DFT results

| crystal | space group | case | theory | remark | result |
|---|---|---|---|---|---|
| AgIn3As2Se2 | #115 | - | DFT-HSE06 | - | calculated largest energy gap near the Fermi level 0.488 eV; calculated E_gap (HOMO-LUMO) 0.488 eV |
| β-Al2TiO5 | - | tantalum-on-titanium substitution (Ta_Ti), 1 out of 6 | WC | doubtful | M_tot per cell 0.494 Bohr magnetons; largest local magnetic moment (spin contribution) 0.195 Bohr magnetons |
| (11-20) CoPbO6At surface | #149 | film thickness 5.2 Å | DFT-HSE06 | - | calculated bandgap 1.07 eV |
| NbVInC | #164 | - | DFT-r2SCAN | - | lattice parameter a 3.123 Å; lattice constant c 13.88 Å |
| Ag9In4 | #215 | - | SOGGA | - | electronic DOS in a window of about ±0.4 eV centered on the Fermi energy 0.209 states/eV per atom |
| Ga3Al2PSb4 | #160 | - | SevenNet-l3i5 (machine-learned potential) | - | enthalpy of formation -0.17 eV/atom |
| CaPdMnGe2 | I-4m2 | - | DFT-r2SCAN | - | calculated bandgap 0.00 eV |
| MnGa4Al | I4/mcm | neutral O interstitial, 24-atom cell, from the pure elements | DFT-HSE06 | doubtful: it includes the strain energy of another functional's geometry | energy of formation -1.09 eV |
| (11-20) CoCuSn2 surface | #187 | film thickness 8.0 Å | DFT-PBEsol | - | γ_surf 1.30 J/m2 |
| Nb2TiC3 | C2/m | - | DFT-r2SCAN | - | electronic DOS in a window of about ±0.4 eV centered on the Fermi energy 0.321 states/eV per atom |
| ScCoAl5 | #123 | neutral antisite aluminum on the scandium sublattice (Al_Sc), 28-site supercell | DFT-r2SCAN | - | mean outward relaxation of the nearest neighbours around the defect -0.027 Å; maximum atomic displacement in the host lattice 0.065 Å |
| Ga5AlAs2Sb4 | Pm | Hg substituting for Al, 1 in 4 | DFT (LDA) | doubtful: it includes the strain energy of another functional's geometry | substitution energy E_sub 1.11 eV |
| Ge4Bi3InTe10 | Pm | neutral Ge-on-Te antisite (site 10 of 10), 36-atom cell, from the pure elements | rVV10 | - | energy of formation 1.18 eV |
| Sc8Te3Se5 | Imm2 | - | DFT-r2SCAN | - | mean Se–neighbor distance (6 nearest neighbors) 2.800 Å |
| Hf3ZrNb2N6 | P-6m2 | neutral N vacancy (next to 3 Hf and 3 Nb), 48-atom cell | DFT-r2SCAN | - | mean outward relaxation of the nearest neighbours around the defect -0.002 Å; maximum atomic displacement in the host lattice 0.069 Å |
| Sc4FeBi | #15 | - | SevenNet-l3i5 (machine-learned potential) | - | bulk modulus B 50 GPa |